Computed values

PBEsol predicts that PtPdSi2 (Pmn21, no. 31) ([100] axis strained uniaxially by +1.6%) has a volume per atom of 15 Å³ per atom.
Tersoff (force field) predicts that 39R-SiC (R3m, no. 160) ([0001] axis strained uniaxially by +0.75%) has an E_strained − E_unstrained of 0.955 meV atom⁻¹ and a uniaxial tensile stress (negative in compression) of 3.928 GPa.
r2SCAN gives MoPtNiAl3 (Amm2, no. 38) ([100] axis strained uniaxially by +2.4%) a lattice parameter a of 3.563 angstrom, a b-axis length of 3.876 angstrom, a cell length c of 12.08 angstrom, a calculated density of 8.573 g/cm^3, an average nearest-neighbour interatomic distance of 2.614 angstrom and a smallest first-neighbour distance of molybdenum of 2.633 angstrom.
PBEsol predicts that YScV2Si4S4 (I4mm, no. 107) (+1.6% biaxial strain parallel to (001)) has a density of states within about 0.4 eV of the Fermi energy of 0.462 states/eV per atom, an E_strained − E_unstrained of 6.320 meV atom⁻¹ and an average in-plane stress (σxx + σyy)/2 (tensile > 0) of 4.103 GPa.
PBE+D3(BJ) gives VPtSSe3 (P3m1, no. 156) (-4.5% biaxial strain parallel to (0001), zero out-of-plane strain) an average nearest-neighbour interatomic distance of 2.435 angstrom, a smallest first-neighbour distance of platinum of 2.464 angstrom and a longest Pt–X distance (X = first-shell neighbor) of 2.466 angstrom.
PBEsol predicts that PtGe (F-43m) has a density of states within about 0.2 eV of the Fermi energy of 0.428 states/eV per atom and a Fermi velocity averaged over the Fermi surface of 9.379 10⁵ m/s.
MACE-MPA-0 (machine-learned potential) predicts that Ba2TiTaO6 (P4/mmm, no. 123) (+2% biaxial strain parallel to (001)) has a volume per atom of 14 Å³ per atom.
PBE predicts that Fe5Pt2Ni3 (P2/m, no. 10) (at 8 GPa) has a density of states within about 0.2 eV of the Fermi energy of 0.625 states/eV per atom, a spin polarisation of the electronic states near the Fermi level of -30.41 % and a highest spin moment of any atom of 2.648 μ_B.
PET-MAD-S 1.6 (machine-learned potential) gives CuAlTe2 (R3m) a K0 of 51 GPa.
PBEsol gives SnOS (P4/nmm, no. 129) a volume per atom of 16 Å³ per atom.
PBEsol predicts that RuCoSnAl (P4mm) (-1% biaxial strain in the (001) plane) has a density of states within about 0.2 eV of the Fermi energy of 0.420 states/eV per atom, a spin polarisation of the electronic states near the Fermi level of -5.78 %, a highest spin moment of any atom of 0.311 μ_B, an E_strained − E_unstrained of 3.010 meV atom⁻¹ and an average in-plane stress (σxx + σyy)/2 (tensile > 0) of -3.490 GPa.
PBEsol gives Ta2O5 (I4/mmm, no. 139) a me* of 0.39 m_e.